Q: What does r2SCAN+rVV10 give for Cu(111) [Fm-3m] covered by Pd13Te3(111) [Fd-3m]?
A: The work of separation is 2.89 J/m², the shortest distance across is 2.42 Å and the contact potential is -0.276 eV.

Q: What does r2SCAN+rVV10 give for NiSi(001) [Pnma] covered by Os(10-11) [P63/mmc], lattice match 3?
A: The work of separation is 5.02 J/m², the shortest distance across is 2.36 Å and the contact potential is 0.805 eV.

Task: estimate the r2SCAN+rVV10 result for the VIrTe4 bilayer (remark: this method failed a lab check: work of separation).
Answer: work of separation 0.416 J/m²

Q: What does r2SCAN+rVV10 give for Gd2Ti2O7(100) [Fd-3m] covered by BaTe(100) [Fm-3m]?
A: The work of separation is 0.736 J/m², the shortest distance across is 2.41 Å and the interface dipole is 0.191 eV.

Q: What does r2SCAN+rVV10 give for PbZrO3(001) [Pbam] covered by ZnSe(110) [F-43m]?
A: The work of separation is 0.668 J/m², the shortest distance across is 2.02 Å and the interface dipole is 1.72 eV.

Q: What does r2SCAN+rVV10 give for LuPO4(100) [I41/amd] covered by CaF2(111) [Fm-3m]?
A: The work of separation is 1.11 J/m², the shortest distance across is 2.06 Å and the interface dipole is -0.557 eV.

Task: estimate the r2SCAN+rVV10 result for CaO(100) [Fm-3m] covered by Cu(100) [Fm-3m] (remark: this method failed a lab check: work of separation).
Answer: work of separation 0.797 J/m²

Task: estimate the r2SCAN+rVV10 result for F-43m AlSb(100) on Cmce P(010).
Answer: work of separation 0.394 J/m², shortest distance across 2.62 Å and interface dipole 0.629 eV

Task: estimate the r2SCAN+rVV10 result for GeO2(100) [P42/mnm] covered by SrS(100) [Fm-3m].
Answer: work of separation 0.755 J/m², shortest distance across 2.39 Å and interface dipole -2.98 eV

Task: estimate the r2SCAN+rVV10 result for P63mc BeO(10-10) on Cmc21 Ge2ON2(010).
Answer: work of separation 1.35 J/m², shortest distance across 1.74 Å and interface dipole -0.934 eV

Q: What does r2SCAN+rVV10 give for Ta(110) bonded to polar orthorhombic hafnia-type ZrO2(100) (remark: this method failed a lab check: a work of adhesion's change between two substrates)?
A: The work of separation is 2.67 J/m², the work of adhesion (at most twice the metal's surface energy) is 2.67 J/m² and the contact angle is 93.8 degrees.

Task: estimate the r2SCAN+rVV10 result for Cr(100) [Im-3m] covered by Al(100) [Fm-3m].
Answer: work of separation 3.36 J/m², shortest distance across 2.50 Å and contact potential 0.526 eV

Task: estimate the r2SCAN+rVV10 result for Li2CN2(213) [I4/mmm] covered by NaI(100) [Fm-3m], lattice match 2.
Answer: work of separation 0.324 J/m², shortest distance across 2.39 Å and interface dipole 0.00716 eV

Q: What does r2SCAN+rVV10 give for P63mc ZnO(10-10) on 6H SiC(0001)B?
A: The work of separation is 3.60 J/m², the shortest distance across is 1.66 Å and the interface dipole is -0.786 eV.

Q: What does r2SCAN+rVV10 give for ZnP2(001) [P43212] covered by BaNiF6(10-10) [R-3m]?
A: The work of separation is 1.04 J/m², the shortest distance across is 1.62 Å and the interface dipole is 2.71 eV.

Task: estimate the r2SCAN+rVV10 result for Fm-3m ZrO2(111) on P63/mmc Sc2O2S(0001).
Answer: work of separation 2.27 J/m², shortest distance across 2.10 Å and interface dipole 0.678 eV